Computed values

| Compound | Case | Method | Remark | Result |
|---|---|---|---|---|
| amorphous In-Zn mixed oxide with a molar In-to-Zn ratio of 1:2 | O atom (bonded to 1 In and 3 Zn; 2.79 Å from the defect) at an O vacancy with one H 2.9 Å away (charge -1; as H on metal; the missing O was bonded to 4 Zn; the metals nearest to the vacant site are Zn at 1.5 Å, Zn at 1.6 Å, Zn at 1.8 Å, Zn at 2.3 Å and Zn at 3.2 Å) | r2SCAN meta-GGA | such values missed their lab check; a learned potential made the glass; it may ionize in a larger cell; metals trap two of the electrons, and in HSE06 such forms are almost never as stable as charge +1 | quadrupole coupling C_Q of ¹⁷O 1.62 MHz; field-gradient asymmetry η 0.51 |
| amorphous In-Ga mixed oxide with a molar In-to-Ga ratio of 1:2 | O atom (bonded to 3 Ga at 1.82 to 2.15 Å), defect-free, quenched sample 6 | LAK on r2SCAN geometries | such values missed their lab check; a learned potential made the glass | quadrupole coupling C_Q of ¹⁷O 5.33 MHz |
| amorphous In-Ga mixed oxide with a molar In-to-Ga ratio of 1:1 | O atom (bonded to 1 In and 2 Ga; 3.61 Å from the defect) at interstitial H (charge +1; as a hydroxyl; nearest metals Ga at 2.4 Å, Ga at 2.5 Å, Ga at 2.5 Å, Ga at 2.6 Å and In at 3.2 Å) | r2SCAN meta-GGA | such values missed their lab check; a learned potential made the glass; the sign means little, as η is near 1 | quadrupole coupling C_Q of ¹⁷O 5.19 MHz; field-gradient asymmetry η 0.94 |
| amorphous In-Ga mixed oxide with a molar In-to-Ga ratio of 1:5 | O atom (bonded to 1 In and 2 Ga at 1.80 to 2.18 Å) (the 3rd highest in coupling of 3 such), defect-free, quenched sample 4 | LAK on r2SCAN geometries | such values missed their lab check; a learned potential made the glass | quadrupole coupling C_Q of ¹⁷O 4.40 MHz |
| amorphous InGaZnO_x (In/Ga/Zn molar ratio 4/1/1) | O atom (bonded to 2 In and 1 Ga at 1.84 to 2.10 Å), defect-free, quenched sample 5 | LAK on r2SCAN geometries | such values missed their lab check; a learned potential made the glass | quadrupole coupling C_Q of ¹⁷O 5.73 MHz |
| amorphous In-Zn mixed oxide with a molar In-to-Zn ratio of 1:5 | O atom (bonded to 2 In and 2 Zn; 2.95 Å from the defect) at interstitial H (charge -1; as a hydroxyl; nearest metals Zn at 2.5 Å, Zn at 2.5 Å, Zn at 2.6 Å, Zn at 2.7 Å and In at 2.9 Å) | r2SCAN meta-GGA | such values missed their lab check; a learned potential made the glass; it may ionize in a larger cell; metals trap two of the electrons, and in HSE06 such forms are almost never as stable as charge +1; includes a lasting rearrangement of the glass | quadrupole coupling C_Q of ¹⁷O -2.74 MHz; field-gradient asymmetry η 0.60 |
| amorphous InGaZnO_x (In/Ga/Zn molar ratio 1/2/1) | O atom (bonded to 1 In and 2 Ga at 1.80 to 2.35 Å), defect-free, quenched sample 5 | LAK on r2SCAN geometries | such values missed their lab check; a learned potential made the glass | quadrupole coupling C_Q of ¹⁷O 5.37 MHz |
| amorphous InGaZnO_x (In/Ga/Zn molar ratio 2/3/1) | O atom (neighbours Zn at 1.96 Å (which has 4 O), In at 2.06 Å (5 O), In at 2.10 Å (5 O); 2.63 Å from the defect) at an O vacancy (charge 0; the missing O was bonded to 2 Ga and 1 Zn; nearest metals Ga at 1.5 Å, Zn at 1.8 Å, In at 2.5 Å, Ga at 3.0 Å and Zn at 3.2 Å) | LAK on r2SCAN geometries | such values missed their lab check; a learned potential made the glass | quadrupole coupling C_Q of ¹⁷O 4.20 MHz; field-gradient asymmetry η 0.74 |
| amorphous Ga-Zn mixed oxide with a molar Ga-to-Zn ratio of 1:1 | O atom (bonded to 2 Ga and 1 Zn at 1.87 to 1.97 Å), defect-free, quenched sample 3 | r2SCAN with semicore states | such values missed their lab check; a learned potential made the glass | quadrupole coupling C_Q of ¹⁷O 3.97 MHz |
| amorphous In-Ga mixed oxide with a molar In-to-Ga ratio of 2:1 | O atom (bonded to 1 In and 3 Ga; 3.69 Å from the defect) at an O vacancy (charge +2; the missing O was bonded to 1 In and 2 Ga; nearest metals Ga at 2.1 Å, In at 2.2 Å, Ga at 2.6 Å, Ga at 2.8 Å and In at 3.6 Å) | LAK on r2SCAN geometries | such values missed their lab check; a learned potential made the glass; includes a lasting rearrangement of the glass | quadrupole coupling C_Q of ¹⁷O 3.85 MHz |
| amorphous Ga-Zn mixed oxide with a molar Ga-to-Zn ratio of 5:1 | O atom (bonded to 2 Ga and 1 Zn; 3.70 Å from the defect) at interstitial H (charge +1; as a hydroxyl; nearest metals Ga at 2.4 Å, Ga at 2.4 Å, Ga at 2.6 Å, Zn at 2.7 Å and Zn at 3.1 Å) | r2SCAN meta-GGA | such values missed their lab check; a learned potential made the glass | quadrupole coupling C_Q of ¹⁷O 3.67 MHz; field-gradient asymmetry η 0.69 |
| amorphous InGaZnO4 | O atom (of a hydroxyl; neighbours Ga at 1.88 Å (which has 4 O), In at 2.23 Å (6 O); H at 0.992 Å; 0.99 Å from the defect) at interstitial H (charge +1; as a hydroxyl; nearest metals Ga at 2.5 Å, Ga at 2.5 Å, In at 2.8 Å, In at 2.8 Å and Ga at 3.2 Å) | HSE06 on r2SCAN geometries | such values missed their lab check; a learned potential made the glass; includes a lasting rearrangement of the glass | quadrupole coupling C_Q of ¹⁷O 6.69 MHz; field-gradient asymmetry η 0.48 |